- Ru(0001), with a quarter layer of O in hcp hollows (2×2), band of the antisymmetric deformation of CH3 bonded to N (mixed with the umbrella of CH3 bonded to N; the higher in wavenumber of 2 such; 15 modes per cell) at the reacting site after the step Ti(NMe2)4 → Ti(NMe2)3* + NMe2*, 1.0 nm² cell: r2SCAN+rVV10 (remark: not checked against measurements; the product may have lower forms) IR intensity per cell from the dynamic dipole normal to the surface 17 km/mol
- SiO$_{2}$(101) (α-cristobalite, 4.9 single silanols/nm²), band of the O-H stretch of hydrogen-bonded OH bonded to Si (one mode per cell) at the reacting site before the step O-HfCl3* + MeNH2 → O-HfCl2(NHMe)* + HCl (earlier: HfCl4 binds at O-H and loses Cl as HCl), 1.6 nm² supercell: DFT (PBEsol) (remark: not checked against measurements) IR intensity per cell from the dynamic dipole normal to the surface 130 km/mol
- clean (0001) face of α-phase Al$_{2}$O$_{3}$, band of the C-H stretch of CH3 bonded to N (the higher in wavenumber of 2 such; 2 modes per cell) at the reacting site after the step SiMe2(NMe2)2 → SiMe2(NMe2)* + NMe2*, 1.4 nm² supercell: DFT (PBEsol) (remark: not checked against measurements; other bonds also changed, which the equation doesn't show; the product may have lower forms) IR intensity per cell from the dynamic dipole normal to the surface 6.0 km/mol
- Mo(110), with half a layer of O in threefold hollows (2×1), band of the antisymmetric deformation of CH3 bonded to Si (mixed with the antisymmetric deformation of CH3 bonded to N; umbrella of CH3 bonded to N; 7 modes per cell) at the reacting site after the step SiMe3(NMe2) → SiMe3* + NMe2*, 1.1 nm² cell: DFT (PBEsol) (remark: not checked against measurements; the product may have lower forms) IR intensity per cell from the dynamic dipole normal to the surface 7.9 km/mol
- pristine Si(001)(2×1), band of the Ge-O stretch of OH bonded to Ge (one mode per cell) at the reacting site after the step H2O(g) → OH* + H* (at neighbouring atoms of two dimers in one row (bare Ge and bare Ge)), 2.4 nm² supercell: DFT (PBEsol) (remark: not checked against measurements; the product may have lower forms) IR intensity per cell from the dynamic dipole normal to the surface 26 km/mol
- amorphous InGaZnO$_{4}$ with a surface OH density of 6.9 nm⁻², band of the O-C stretch of CH bonded to two C and O (mixed with the C-C stretch of CH3 bonded to C; one mode per cell) at the reacting site after the step O-AlMe(OiPr)* + H2O → O-Al(OH)(OiPr)* + CH4 (earlier: AlMe2(OiPr) monomer binds at O-H and loses Me as CH4), 1.2 nm² supercell: DFT (PBEsol) (remark: not checked against measurements; one small patch, and a learned potential made the glass; the product may have lower forms; rough, from few k-points) I$_{IR}$ per cell (in-plane, x + y) 90 km/mol
- pristine (0001) face of beta-Si$_{3}$N$_{4}$, band of the antisymmetric N-C stretch of CH3 bonded to N (mixed with the rock of CH3 bonded to N; one mode per cell) at the reacting site after the step SiMe3(NMe2) → SiMe3* + NMe2*, 1.5 nm² supercell: rev-vdW-DF2 (remark: not checked against measurements; the product may have lower forms) IR intensity per cell from the dynamic dipole normal to the surface 0.0 km/mol